First-principles data

bare CaO(100), reaction Ca* + 2 HCOOH(g) → Ca vacancy holding 2 H + Ca(HCOO)2(g) at a top Ca atom (originally bonded to 5 O), 1.37 nm² cell by HSE06-D3(BJ)//r2SCAN+rVV10 (remark: r2SCAN+rVV10 missed its lab check on which materials etch) → energy change of the overall reaction per etched atom 0.05 eV
(-111) HfF4 surface, reaction Hf* + 4 F* + 2 Si(CH3)3(OCH3)(g) → Hf vacancy + HfF2(OCH3)2(g) + 2 SiF(CH3)3(g) at a top Hf atom (originally bonded to 6 F), 1.78 nm² slab cell by rev-vdW-DF2//r2SCAN+rVV10 (remark: r2SCAN+rVV10 missed its lab check on which materials etch) → energy change of the overall reaction per etched atom 2.09 eV
fluorinated monoclinic HfO2(-111), with 18.3 F per nm², reaction Hf* + 4 F* + 2 Hacnac(g) → Hf vacancy + HfF2(acnac)2(g) + 2 HF(g) (acnac = 4-iminopent-2-en-2-olate) at a top Hf atom (originally bonded to 6 F; already out on the surface, 6.3 Å from its lattice site), in a rebuilt form of the surface, 1.31 nm² cell by ωB97M-V//r2SCAN+rVV10 (remark: r2SCAN+rVV10 missed its lab check on which materials etch; the surface has many rebuilt forms, and lower ones may exist; the surface is metastable, as it has a lower form) → energy change of the overall reaction per etched atom 2.21 eV
bare bixbyite-type Y2O3(111), reaction Y* + 3 HCl(g) + DME(g) → Y vacancy holding 3 H + YCl3(DME)(g) (DME = 1,2-dimethoxyethane) at a top Y atom (originally bonded to 5 O), 1.94 nm² slab cell by RPBE//r2SCAN+rVV10 (remark: not checked against measurements) → energy change of the overall reaction per etched atom -1.99 eV
SnF4 (bulk) [I4/mmm], etch reaction SnF4(s) + 2 HCOOH(g) → SnF2(HCOO)2(g) + 2 HF(g) by ωB97M-V//r2SCAN+rVV10 (remark: only r2SCAN+rVV10 has a lab check's verdict) → energy change of the overall reaction per etched atom 1.47 eV
(110) MgF2 surface, reaction Mg* + 2 F* + Hdmae(g) → Mg vacancy + MgF(dmae)(g) + HF(g) (dmae = 2-dimethylaminoethoxide) at a top Mg atom (originally bonded to 5 F), 1.58 nm² slab cell by RPBE//r2SCAN+rVV10 (remark: r2SCAN+rVV10 missed its lab check on which materials etch) → energy change of the overall reaction per etched atom 4.39 eV
AlF3 (bulk) [R-3c], etch reaction AlF3(s) + H2O(g) → AlF2(OH)(g) + HF(g) by HSE06-D3(BJ)//r2SCAN+rVV10 (remark: only r2SCAN+rVV10 has a lab check's verdict) → energy change of the overall reaction per etched atom 3.56 eV
β-ZrF4(100) plus one ZrF4 formula unit, reaction Zr* + 4 F* + CH3COOH(g) → ZrF3(CH3COO)(g) + HF(g) at the added Zr atom (originally bonded to 6 F), 1.54 nm² slab cell by HSE06-D3(BJ)//r2SCAN+rVV10 (remark: r2SCAN+rVV10 missed its lab check on which materials etch) → energy change of the overall reaction per etched atom 1.75 eV